Formula	Space group	Case	Functional	Remark	Result
PtRh<sub>3</sub>Al<sub>4</sub>	Im-3m	-	HSE06	-	lowest optical phonon at the zone centre (negative if imaginary) 109.3 cm⁻¹
C<sub>34</sub>H<sub>54</sub>S<sub>2</sub>	P-1	-	HSE06+D3	doubtful	hole mass (harmonic mean over directions) 3.396 m_e
Zr4PtCu	I422	+2% biaxial strain in the (100) plane, other dimensions held	r²SCAN	-	theoretical band gap 0.00 eV
SiI<sub>3</sub>At	Pmn2<sub>1</sub>	-	rev-vdW-DF2	-	theoretical band gap 1.80 eV
lutetium dicarbide	C2/c	at the lattice parameters of GdC<sub>2</sub>	HSE06	-	density of states within about 0.2 eV of the Fermi level 0.237 states/eV per atom
RbAgC<sub>2</sub>	P4<sub>2</sub>/mmc	-	LDA	-	lowest optical phonon at the zone centre (negative if imaginary) 20.65 cm⁻¹
chalcopyrite zinc tin arsenide	I-42d	+2.4% uniaxial strain parallel to [110]	PET-OMAD-S (machine-learned potential)	-	energy relative to the unstrained cell 3.233 meV/atom; uniaxial stress, positive in tension 1.738 GPa
LaBiAl<sub>2</sub>O<sub>6</sub>	P4/mmm	-	SevenNet-0 (machine-learned potential)	-	bulk modulus 198 GPa
Sc5PdAl4	P4/mmm	-	HSE12+SOC	doubtful	density of states within about 0.2 eV of the Fermi level 0.255 states/eV per atom
BiAs<sub>7</sub>S<sub>12</sub>	Pm	-	r2SCAN+D3(BJ)	doubtful	hole mass (harmonic mean over directions) 1.260 m_e
BaInVF6	P3m1	spins 120° spiral	HSE06	-	net magnetic moment 0.00 μB/atom
Sn2Cd3STe4	C2/m	-	SevenNet-l3i5 (machine-learned potential)	without LO-TO splitting	highest zone-center phonon frequency 179 cm-1
CsHgNO<sub>3</sub>Cl<sub>2</sub>	P6<sub>3</sub>/mmc	+1% (10-10) biaxial strain	r²SCAN	-	mean electron effective mass 1.08 m_e
Lu<sub>2</sub>NiO<sub>4</sub>	Fmmm	-	PBEsol	-	formation energy -2.51 eV/atom
Sb3Se4	P63/m	-	HSEsol	-	theoretical band gap 0.00 eV
CdAl8	I4/mmm	-	PBEsol	doubtful	density of states within about 0.2 eV of the Fermi level 0.336 states/eV per atom